compound & space group & functional & result \\
\hline
orthorhombic Ru2Sc8Zn & #44 & r2SCAN & formation energy -0.34 eV per atom \\
Sr2AgIn2 & Amm2 & r2SCAN & calculated band gap 0.00 eV \\
Ce4PuS10 & I4/m & r2SCAN & sizes of spin moments (with spin-orbit coupling, Pu) 3.91 μB \\
orthorhombic CuNb2O6 & - & r2SCAN & bulk over shear modulus 1.97; longitudinal sound speed 6.27 km/s; transverse sound speed 3.45 km/s; mean sound speed 3.85 km/s; Debye temperature 510 K; minimum lattice thermal conductivity 1.5 W/(m K) \\